## the reaction HfH(cyclo[CCHCHCHCH])(NH)Cl* → HfH(cyclo[CCHCHCHCH])(NH)* + Cl* on Hf/N-terminated HfN(100)
harmonic transition-state theory on optB88-vdW//rev-vdW-DF2 results
remark: the same calculation in rev-vdW-DF2 missed its lab check on barriers
decadic logarithm of the forward rate coefficient in s⁻¹ at 200 °C: 7.8
decadic logarithm of the forward rate coefficient in s⁻¹ at 300 °C: 8.6
decadic logarithm of the forward rate coefficient in s⁻¹ at 400 °C: 9.1
log10(k_rev/s⁻¹) at 300 °C, per site at unit coverages: 8.8

## gaseous TiFCl3, name: trichlorofluorotitanium
G0W0@ωB97X-D3(BJ)//ωB97X-D3(BJ) results
remark: not checked against measurements
binding energy of occupied level 1, counted from the highest, with levels of like energy grouped: 12.1 eV
binding energy of occupied level 2, counted from the highest, with levels of like energy grouped: 12.4 eV
binding energy of occupied level 3, counted from the highest, with levels of like energy grouped: 13.2 eV
binding energy of occupied level 4, counted from the highest, with levels of like energy grouped: 13.7 eV
binding energy of occupied level 5, counted from the highest, with levels of like energy grouped: 14.1 eV
binding energy of occupied level 6, counted from the highest, with levels of like energy grouped: 16.0 eV

## unsupported (110) nanosheet comprising 6 cationic layers of t-Hf0.5Zr0.5O2 (P42/nmc), indexed with a = 3.6 Å, b = 3.6 Å, c = 5.2 Å, alternating Hf/Zr layers, coverage of 2 H2O per 26 Å² surface cell on each side
r2SCAN+rVV10 results
remark: this method missed its lab check; the bare film is only metastable; it may have no barrier to the lower form; only metastable
ΔE per adsorbed H2O with respect to the clean film (negative when adsorption is favored): -1.990 eV

## Mo(110) (clean), band of the bend of NH bonded to C and two Mo (the 2nd highest in wavenumber of 3 such; one mode per cell) at the reacting site after the step aniline → NHPh* + H* (aniline dissociates at a bond to H), computational cell 1.1 nm² in area
r2SCAN+rVV10 results
remark: not checked against measurements; the product may have lower forms
I_IR per cell (E ⊥ surface): 11 km/mol

## hydroxylated wurtzite ZnO(0001), with 5.6 bridging OH per nm², ordered monolayer of the aminosilane C8H21NSi (O-H* + R-SiMe2(NMe2) → O-SiMe2R* + HNMe2, R = butyl), 2.77 molecules/nm², 1 per cell
rev-vdW-DF2 results
remark: this kind of calculation missed its lab check; the polar slab has an unscreened field; such tilts were far too large
chain tilt angle from the surface normal: 29 deg

## cation-deficient wurtzite ZnO with 2.08% of cation sites vacant to compensate Zr on 2.08% of cation sites, 0 GPa, Zn46ZrO48 quasirandom supercell, single configuration
r2SCAN+rVV10 results
remark: not checked against measurements
static dielectric constant perpendicular to c at fixed strain: 8.87
static relative permittivity ε_r along c at constant strain: 11.06

## Ar at the fcc Cu Σ5 (310)[001] symmetric tilt GB, area per solute atom of 0.81 nm²
RPBE results
remark: only its sign in r2SCAN was checked against measurements
free-surface minus interface segregation energy per solute atom (Rice-Wang, negative = embrittling), with the most stable site on either fracture surface: -4.19 eV

## (0001) surface of α-Al2O3, hydroxylated with 15.3 bridging OH per nm², reaction OH* + N2H4 → NHNH2* + H2O (surface group's replacement), simulation box cross-sectional area: 1.37 nm2
r2SCAN+rVV10 results
remark: not checked against measurements; a higher saddle may lie on the way; the path ends above the lowest product, and the step's own rise may be far lower; the product isn't quite the equation's
maximum rise in energy from any state to a later one on the full reaction and desorption profile: 3.68 eV

## Si4O5N2 on Si(001), N atom (bonded to 3 Si at 1.70 to 1.72 Å; 4.7 Å from the defect's centre; 3.7 Å into the amorphous Si4O5N2 from the other interface) at interstitial H (charge -1; 4.2 Å into the amorphous Si4O5N2 from the interface) in a stack
HSE06 ΔSCF results
remark: atoms' shifts narrowly missed their lab check; one small model of the interface
N 1s binding energy shift relative to the average inside the defect-free amorphous Si4O5N2: -0.32 eV

## the gas-phase ligand exchange TiCpCl3 + AlCl3 → TiCl4 + AlCpCl2
transition-state theory with Eckart tunneling on PW6B95-D3(BJ)//ωB97X-D3(BJ) results
remark: not checked against measurements
log10(k_∞/cm³ molecule⁻¹ s⁻¹) at 100 °C: -27.9
log10(k_∞/cm³ molecule⁻¹ s⁻¹) at 200 °C: -25.4
log10(k_∞/cm³ molecule⁻¹ s⁻¹) at 300 °C: -23.8
log10(k_∞/cm³ molecule⁻¹ s⁻¹) at 400 °C: -22.6

## (111)-oriented aluminum with 21.8 × 10¹⁴ fluorine atoms/cm² added to its bare surface, recoil ejection of AlF from the surface, AlF with its shared ligands kicked outward normal to the surface, its Al bonded to 3 surface Al and 5 surface F atoms, its F atoms making 1 bonds to surface Al, Al 1.01 Å under the uppermost atom, 0.83 nm², 0 K, one run at 12.74 eV recoil
r2SCAN molecular dynamics results
outgoing polar angle θ_out of AlF3 at the point of escape: 9 deg
parallel kinetic energy E_∥ of AlF3 on clearing the surface: 0.03 eV
rotational and vibrational kinetic energy of AlF3 on leaving the surface: 0.45 eV
lattice kinetic energy as the departing AlF3 clears the slab: 2.79 eV
greatest atomic displacement in the substrate at the instant the recoiling AlF3 escapes: 4.51 angstrom

## aqueous [Co(C2H8N2)2(H2O)2]³⁺, octahedral, singlet, ligand bound by 4 amine N; ligand, in any protonation state: ethylenediamine
B3LYP-D4/C-PCM with no outer waters results
minimum Co–N_amine distance: 1.937 angstrom
d_max(Co–N_amine): 1.970 angstrom
Co–OH2 bond length: 1.982 angstrom